Na2NbF7 [C2/c]
functional: r2SCAN meta-GGA
mean Na Bader volume: 8.7 Å³
mean Nb Bader volume: 8.3 Å³
mean F Bader volume: 14.5 Å³

MgZn2MnS4 [I-42m]
functional: r2SCAN meta-GGA
C11: 87.8 GPa
C12: 58.6 GPa
C13: 58.8 GPa
C33: 93.4 GPa
C44: 34.9 GPa
C66: 38.5 GPa

ilmenite MgSnO3
functional: r2SCAN with spin–orbit coupling
hole-band spin splitting: 0.00 meV
k-linear spin-splitting coefficient of the valence band: 0.00 eV Å
magnitude of the conduction-band spin splitting: 0.00 meV
CB spin-splitting coefficient α: 0.00 eV Å

Ag3TeI [#146]
functional: r2SCAN+rVV10
Vzz(Ag): -8.28 ×10²¹ V/m²
EFG asymmetry parameter η at the Ag site: 0.39
Vzz(Te): 15.6 ×10²¹ V/m²
EFG asymmetry parameter η at the Te site: 0.00
Vzz(I): 0.36 ×10²¹ V/m²
EFG asymmetry parameter η at the I site: 0.00